DFT results

r2SCAN run on Ba2Zn2ClF7 (P21/m) finished: C46 = -3.6 GPa